zincblende indium arsenide in F-43m, cubic, Si(As) defect, 1-in-16 replacement; SevenNet-0 (machine-learned potential); substitution energy: 0.88 eV
W4Ge3Si5 in Pm, monoclinic, Si(W)^0 defect (site 1 of 4), supercell of 24 atoms; GGA-PBEsol; mean outward shift of the defect site's first shell of neighbours: 0.017 Å; largest shift of a host atom: 0.214 Å